DFT results

zinc-blende Si0.5Ge0.5, B–P complex (B_Ge–P_Ge), ordered alloy by r²SCAN -> binding energy Eb for B_Ge⁻ + P_Ge⁺ → (B_Ge–P_Ge)⁰ (> 0 is attractive) 0.26 eV
Ag2InGaO4 (P-3m1, no. 164), substitutional F impurity at the O site, crystallographic site 2d, x/a = 1/3, y/b = 2/3, z/c = 0.42 by r2SCAN with HSE06 band edges -> (+/0) donor level above the valence band 1.70 eV, (+/0) donor level below the conduction band 0.05 eV
ordered In0.25Al0.75As (P-43m, no. 215), substitutional Mg impurity at the In site, optimal growth conditions for forming the defect by r2SCAN with HSE06 band edges -> charge-state 0 formation energy (EF at the VB maximum) 1.21 eV, charge-state -1 formation energy (EF at the VB maximum) 1.30 eV
Cs2V5O13 (I4mm), (110) surface, ending in O over O, half a plane of Cs, V and 2 O, from the bulk band edges by HSE06 -> E_vac − E_CBM 4.11 eV
Fr3Bi2Cl9 (P-3m1), neutral Cl vacancy, site 6i at 0.17 0.83 0.66, Cl-rich by r2SCAN+rVV10 -> unrelaxed formation energy E_f 3.10 eV, Δμ_tot 1 μ_B
KPr(SO4)2 (P-1), (011) surface, ending in K over O by r²SCAN -> perpendicular relaxation of the outermost potassium atoms away from the slab's central plane -0.13 Å
PtHg2 (P4/mmm, no. 123), (100) surface plane, half a layer of Hg termination above PtHg by r²SCAN -> half the trace of the surface stress tensor (tensile positive) 1.3 N/m
ordered In0.5Al0.5Sb (R3m, no. 160), Sb self-interstitial by r2SCAN+rVV10 with HSE06 band edges -> (+/0) donor level above the valence band 0.33 eV, (+/0) donor level below the conduction band 0.83 eV, (0/-) acceptor level above the valence band 0.56 eV, (0/-) acceptor level below the conduction band 0.60 eV
SrPdF4 (I4/mcm, no. 140), (112) surface plane, F termination above 2 F, from the bulk band edges by HSE06 -> E_vac − E_CBM 3.55 eV
Nb3Rh (Pm-3n, no. 223), (111) surface plane, half a layer of Rh termination above 3 Nb by r²SCAN -> surface formation energy 2.65 J m⁻²
ordered MoSe0.5S1.5 (P-6m2, no. 187), (0001) surface plane, S termination above Mo, S, S, Mo, S and S, from the bulk band edges by HSE06 -> VBM depth below vacuum 5.65 eV
chekhovichite (Bi2Te2O5(TeO3)2), missing O atom, lattice site 4e (0.06, 0.65, 0.34), growth environment where the defect forms most readily by r2SCAN with HSE06 band edges -> charge-state +2 formation energy (EF at the VB maximum) -3.04 eV, charge-state +1 formation energy (EF at the VB maximum) -0.56 eV, charge-state 0 formation energy (EF at the VB maximum) 1.21 eV, charge-state -1 formation energy (EF at the VB maximum) 4.13 eV, charge-state -2 formation energy (EF at the VB maximum) 6.20 eV
PbHI3 (P-1) by r2SCAN+rVV10 -> V/N 37.6 Å³/atom
alpha-quartz GeO2 (P3121), Y on Ge's site next to a vacancy of O by HSE06 (remark: the host may rearrange around Y_Ge–v_O(-1); Y_Ge can rearrange into a lower defect) -> binding energy Eb for Y_Ge⁻ + v_O⁰ → (Y_Ge–v_O)⁻ (> 0 is attractive) 0.35 eV
HfTi2N (Cmmm), (100) surface, ending in HfTi2N over HfTi2N by r²SCAN -> half the trace of the surface stress tensor (tensile positive) 2.6 N/m
CaMg3SiN4 (I41/a), N vacancy, site 16f at 0.1 0.42 0.45 by DD-RSH-CAM (remark: further charges may be stable) -> (0/-) acceptor level above the valence band 4.19 eV, (0/-) acceptor level below the conduction band 0.16 eV
GaP0.5As0.5 (P63mc), random alloy by r²SCAN -> ΔEf -0.47 eV atom⁻¹
YSc2N3 (P-3m1, no. 164), substitutional Zr impurity at the Sc site by DD-RSH-CAM -> (+/0) donor level above the valence band 0.92 eV, (+/0) donor level below the conduction band 0.00 eV
Pd(NO3)2 (P21/c), O vacancy, site 4e at 0.33 0.19 0.96, in equilibrium with the phases into which the crystal would decompose by r2SCAN+rVV10 with HSE06 band edges -> formation energy with the Fermi level at midgap 0.74 eV
Ga2TeS2 (I41md, no. 109), substitutional Ni impurity at the Ga site, optimal growth conditions for forming the defect by r2SCAN+rVV10 with HSE06 band edges -> formation energy with the Fermi level at midgap 0.88 eV
Ta4C3N (Pm-3m), dilute Si solute by r²SCAN (remark: it replaces Ta) -> ΔH_sol at saturation 2.62 eV, solute relaxation volume -3.6 Å³ per solute atom
PrHo3S6 (P21/m, no. 11), (100) surface plane, S termination above Ho and S, from the bulk band edges by r²SCAN (remark: 4f levels left out) -> E_vac − E_CBM 4.14 eV
Ag2InBSe4 (I-4, no. 82), neutral missing B atom, boron-rich environment by r²SCAN -> defect formation energy 2.14 eV
indium arsenide, substitutional Br impurity at the As site by HSE06 -> (2+/+) double donor level above the valence band 0.41 eV, (2+/+) double donor level below the conduction band 0.01 eV, (+/0) donor level above the valence band 0.43 eV, (+/0) donor level below the conduction band 0.00 eV
Bi6SeO12 (R-3), V on Bi's site by HSE06 (remark: further charges may be stable) -> (2+/0) transition level above the valence band 0.72 eV, (2+/0) transition level below the conduction band 2.31 eV
scheelite-type potassium pertechnetate, substitutional Cl impurity at the O site by r2SCAN with HSE06 band edges -> E_ZPL (hole capture, initial charge 0) 2.83 eV, Franck–Condon shift for hole capture at charge 0 1.01 eV, mean energy of the phonons coupled to hole capture by a centre of charge 0 53 meV, HR factor S, lower limit (h⁺ capture, charge state 0) 18.8, classical hole capture barrier (q = 0) 0.82 eV, free-to-bound emission peak (radiative hole capture, initial q = 0) 1.82 eV
uranyl chloride (Pnma, no. 62), H interstitial by r2SCAN with HSE06 band edges -> ZPL of the conduction-band-to-defect transition (initial charge state +1) 1.80 eV, lattice relaxation energy for electron capture by the +1 charge state 0.58 eV, average phonon energy for electron capture in charge state +1 51 meV, lower bound on the electron–phonon coupling strength (Huang–Rhys S) for electron capture at defect charge +1 11.4, classical electron capture barrier ΔEb (initial charge +1) 0.64 eV, vertical emission energy for radiative electron capture by the +1 state 1.22 eV
Cu2HgSnTe3S (I-42m, no. 121), chemically disordered alloy by r2SCAN+rVV10 -> mixing enthalpy 22.1 meV/atom, interaction parameter Ω 0.236 eV per shared site, density 6.54 g/cc, deviation from Vegard's law, (V − V_Vegard)/V_Vegard -0.1 %
CdI2-type nickel dioxide, substitutional F impurity at the O site by HSE06 -> (+/0) donor level above the valence band 1.08 eV, (+/0) donor level below the conduction band 1.40 eV, (0/-) acceptor level above the valence band 1.30 eV, (0/-) acceptor level below the conduction band 1.18 eV
Co2PdNb4Se12 (C2/m, no. 12), (40-1) surface plane, half a layer of Se termination above Se (out of PdSe2), Se, Co, Nb, Nb, Se, 2 Se, Se, PdSe (out of PdSe2), Se, half a layer of Se and Se by r2SCAN+rVV10 -> surface formation energy 0.29 J m⁻²
beta-gallium oxide, C–vacancy complex (C_O–v_O) by r²SCAN -> metastable (3+/2+) triple donor level above the valence band 0.36 eV, metastable (2+/+) double donor level above the valence band 1.92 eV, metastable (+/0) donor level above the valence band 1.82 eV, metastable (0/-) acceptor level above the valence band 2.85 eV, metastable (-/2-) double acceptor level above the valence band 2.75 eV
RhIrBr6 (C2, no. 5) by r2SCAN+rVV10 -> area-normalized exfoliation energy 15.1 meV/Å², per-atom exfoliation energy 65 meV/atom, monolayer ionization energy 6.21 eV